Simulation summary

Compound & Case & Functional & Remark & Specific resistance added to the clean boundary's [fΩ m²] & Specific resistance [fΩ m²] & Mean electron reflection probability [%] & Landauer conductance per area [×10¹⁵ S/m²] \\
\hline
W substitutionals on Si sites at the (131) TB in C54 TiSi$_{2}$ & solute loading 1.37 atoms nm⁻², a the shortest axis, c the longest & r2SCAN + Landauer transport & this method missed its lab check on pure metals' clean boundaries; may not be converged & -0.020 & 1.92 & 54.5 & 0.2837 \\
H at the Σ9 (221)[1$\bar{1}$0] symmetric tilt boundary in face-centred cubic Ir & interstitial solute, 4.51×10¹⁴ atoms/cm² & PBEsol+SOC + Landauer transport & the same calculation in r2SCAN missed its lab check on pure metals' clean boundaries; may not be converged & 0.044 & 0.716 & 57.3 & 0.8002 \\